First-principles data

Task: estimate the DFT-PBE result for rhombohedral Sn4GeSTe4 (R3m, no. 160) (+3% isotropic strain within the (11-20) plane).
Answer: a-axis length 4.463 Å, length of lattice vector c 56.85 Å, density ρ 5.673 g cm⁻³, mean nearest-neighbour distance 2.972 Å, shortest S–neighbor distance in the first coordination shell 2.813 Å and longest center-to-vertex distance in the S coordination polyhedron 3.438 Å

Q: What does DFT-PBE give for monoclinic ordered Nb0.25Ta0.75P (Pm, no. 6) (-2.4% axial strain in the [100] direction)?
A: The a-axis length is 5.900 Å, the b is 3.360 Å, the length of lattice vector c is 6.506 Å, the density ρ is 9.780 g cm⁻³, the mean nearest-neighbour distance is 2.492 Å and the shortest Nb–neighbor distance in the first coordination shell is 2.493 Å.